Simulation summary

cubic Au1 Bi1 Pd2 (Fm-3m); r²SCAN+rVV10; bulk modulus 142 GPa
Y2Zr2N3 (R-3m); r²SCAN (remark: the magnetic order is undecided); largest atomic moment 0.15 μB; magnetisation 0.11 T; size of the spin polarisation at Fermi level 3 %; lead of parallel spins over the best other order 1 meV per magnetic atom
rhombohedral ordered Ga₁.₉₃₇₅Al₀.₀₆₂₅O₃ (R3); B3LYP; calculated band gap with spin-orbit coupling 4.70 eV; density 6.23 g/cm³; energy above competing phases 61 meV/atom
monoclinic Cu2 La5 Pd5 (C2/m); r²SCAN; density 7.97 g/cm³; energy above competing phases 41 meV/atom; cohesive energy 4.67 eV/atom; states at Fermi level 0.61 per eV per atom